{"formula": "hexagonal MgReC2", "sg": "P63/mmc", "case": "wavelength: 633, thickness: 10", "xc": "r2SCAN", "minimum principal-axis plasma energy ħω_p,min [eV]": 3.58, "ω_p,mid/ω_p,max (principal values)": 1, "width of the transparency window above the lowest plasmon [eV]": 0.00, "reflectance at 633 nm [%]": 28, "−Re(ε)/Im(ε) at a wavelength of 633 nm": 0.00, "L* colour parameter": 61}
{"formula": "orthorhombic MnAg3", "sg": "Imma", "xc": "r2SCAN", "shear modulus of elasticity [GPa]": 37, "elastic modulus (E) [GPa]": 98}
{"formula": "orthorhombic CoPt2", "sg": "Immm", "xc": "r2SCAN", "ρ_calc [g cm⁻³]": 17.64, "decomposition energy (negative if stable) [meV atom⁻¹]": 53, "cohesive energy [eV/atom]": 5.46, "total density of states (TDOS) at E_F [per eV per atom]": 0.66}
{"formula": "CuIr3O8", "sg": "Cmmm", "xc": "r2SCAN", "magnetization M [μB/atom]": 0.00}
{"formula": "Nd3Sc2Ga3O12 garnet", "xc": "HSE06", "remark": "4f levels left out", "theoretical E_g [eV]": 5.05}
{"formula": "cubic Pt7Cu", "sg": "Fm-3m", "xc": "r2SCAN", "enthalpy of formation [eV/atom]": -0.08}
{"formula": "orthorhombic Li2GaGeO3N", "sg": "Pmn21", "xc": "a calculation of effective masses (r²SCAN on HSE06's structure, without spin-orbit coupling)", "energy separation between the highest and second-highest valence bands at the VBM k-point [eV]": 0.17}
{"formula": "orthorhombic NaB3C", "sg": "Pnma", "xc": "DD-RSH-CAM", "theoretical E_g [eV]": 2.01}
{"formula": "rhombohedral AgScO2", "sg": "R-3m", "case": "(10-17)-oriented surface", "xc": "r2SCAN", "VBM depth below vacuum [eV]": 4.95}
{"formula": "orthorhombic MgCd3Sb8", "sg": "C222", "case": "temperature: 600, bands: hse06, carriers: holes, doping: 19", "xc": "perturbation theory (r²SCAN)", "high-frequency dielectric constant used as input to AMSET": 16.8}
{"formula": "trigonal AlCrF6", "sg": "P312", "xc": "r²SCAN+U", "cell volume per atom [A^3/atom]": 10.3}
{"formula": "YZrTaN4", "sg": "Pnma", "case": "(010) surface", "xc": "PBEsol", "VBM depth below vacuum [eV]": 3.01}
{"formula": "hexagonal La2AgSi3", "sg": "P-6m2", "xc": "PBEsol", "electron-phonon-coupling-weighted log-average phonon energy [meV]": 19.2, "clean-limit London penetration depth [nm]": 71, "superconducting coherence length in the clean limit [nm]": 46, "Fermi-surface variation of the superconducting energy gap Δ [%]": 77, "λ × mean-squared phonon energy [meV²]": 524}
{"formula": "tetragonal CuMn3N4", "sg": "I4/mmm", "xc": "r2SCAN", "enthalpy of formation [eV/atom]": -0.27}
{"formula": "V2Si3O9", "sg": "P321", "xc": "r²SCAN+U", "shear modulus of elasticity [GPa]": 55, "elastic modulus (E) [GPa]": 144}
{"formula": "trigonal La3Al2I4", "sg": "P-3m1", "xc": "r2SCAN", "ρ_calc [g cm⁻³]": 4.84, "decomposition energy (negative if stable) [meV atom⁻¹]": 21, "cohesive energy [eV/atom]": 3.97, "total density of states (TDOS) at E_F [per eV per atom]": 0.49}